Calculated properties

| formula | space group | case | theory | remark | result | measured |
|---|---|---|---|---|---|---|
| GeSiCSn | Cc | at 2.5 GPa | mBJ | - | theoretical Eg (direct) 0.477 eV | - |
| KLuO2 | P63/mmc | lattice parameters set to KYO2 values | PBE0 | - | theoretical Eg (direct) 5.764 eV | - |
| Cs5AuS2Se | P4/mmm | - | HLE16 | - | average electron effective mass 0.55 m_0 | - |
| Sc2TiGa | P4/mmm | lattice parameters set to Sc2HfGa values | HSEsol | - | theoretical energy gap 0.00 eV | - |
| SiSSe | Cmmm | at 8 GPa | PET-MAD-S 1.6+D3(BJ) (machine-learned potential) | - | average κL at room temperature 15.91 W m-1 K-1; directionally averaged lattice thermal conductivity at room temperature without isotope scattering 17.15 W m-1 K-1 | - |
| Ta2TiWC2 | P3m1 | - | rSCAN | - | enthalpy of formation -0.61 eV atom⁻¹ | - |
| LuTiSbO6 | P312 | - | SevenNet-0 (machine-learned potential) | without LO-TO splitting | highest Γ-point phonon frequency 649 cm-1 | - |
| CsRhSe2 | R-3m | - | HSE06 | - | theoretical Eg (direct) 1.779 eV | - |
| YRuIr | Imma | (001)-plane biaxial strain: +3%, cell clamped out of plane | HSE06 | - | theoretical energy gap 0.00 eV | - |
| Nb6Mo4CoRu | I4/mmm | - | LDA | doubtful: it includes the strain energy of another functional's geometry | energy relative to the composition-weighted average of Nb3Mo2Co and Nb3Mo2Ru in their P4/mmm forms 15.70 meV/atom | - |
| mercury(II) selenide (HgSe) | R3m | - | r2SCAN | - | ρ_calc 7.847 g/cm³; nearest-neighbor distance averaged over all atoms 2.677 Å; unit-cell parameter a 4.372 Å; c-axis lattice parameter 32.16 Å; ⟨dNN⟩ (Hg site, 4-fold coordination) 2.678 Å | HgSe (tiemannite, F-43m): density 8.26 g/cm³ (given as specific gravity of mineral) |
| c-boron nitride | - | uniaxially strained by +2.4% along [111] | non-SCC DFTB (tight binding) | - | strain energy 6.884 meV/atom; stress along the uniaxial loading direction (positive for tension) 13.70 GPa | - |
| KCoO2 | P4/nmm | -1% isotropic strain within the (001) plane | LDA | not the ground state | maximum site-projected spin moment 2.834 μ_B | - |
| PbIrF6 | R-3 | - | LDA | - | theoretical energy gap 0.00 eV | - |
| Ba2AgO3 | Immm | - | MACE-MPA-0 (machine-learned potential) | without LO-TO splitting | highest Γ-point phonon frequency 442 cm-1 | - |
| RuW2N3 | Cm | lattice parameters set to TiW2N3 values | PBEsol | - | DOS near EF (about ±0.2 eV) 0.445 states/eV per atom; direction-averaged ωp 4.063 eV; product of resistivity and electron mean free path, averaged over directions 12.01 10⁻¹⁶ Ω m² | - |